| Formula | Symmetry | Case | Method | Remark | Result |
|---|---|---|---|---|---|
| deposition of one formula unit of solid Ru₂Si₃ from the gaseous precursors 2 Ru(CO)₄ + 3 SiH₃N(CH₃)₂ with 3 CH₃NCH₂ + 8 CO + 6 H₂ as gaseous by-products | - | - | ωB97M(2) with measured sublimation enthalpies and rev-vdW-DF2's formation energy of the solid | the same calculation in ωB97M-V missed its lab check | ΔH(298 K) of reaction 2.43 eV |
| copper | Fm3̄m, cubic | [011] step on the (100) surface, unreconstructed, monatomic step, from vicinal (5 1̄ 1), terrace width 6.3 Å | DFT (PBEsol) | rough, as it depends on the slab's thickness; such dipoles came out smaller than the few measured ones | step-edge dipole p_step per unit cell along the step (positive if the work function drops) 0.030 D |
| O vacancy with added N near the amorphous SiO₂/amorphous InGaZnO₄ interface (model 2) | - | at a depth of 1.3 Å in amorphous InGaZnO₄ from interface 2 | TASK | one site in one model; a metastable level in HSE06; includes a wider rearrangement of the stack; the same calculation in HSE06 missed its lab check | Fermi level above the amorphous InGaZnO₄ VBM at which charge states +2 and +1 have equal formation energy 1.23 eV; Fermi level above the amorphous InGaZnO₄ VBM at which charge states +1 and 0 have equal formation energy 1.17 eV |
| the gas-phase protolysis ZrF4 + HCOOH → Zr(HCOO)F3 + HF | - | - | PW6B95-D3(BJ)//ωB97X-D3(BJ) | the same calculation in ωB97M-V missed its lab check on activation energies; the saddle lies below the separated products | activation enthalpy ΔH‡ at 298 K for the singlet pathway from isolated reactants -7.7 kJ/mol |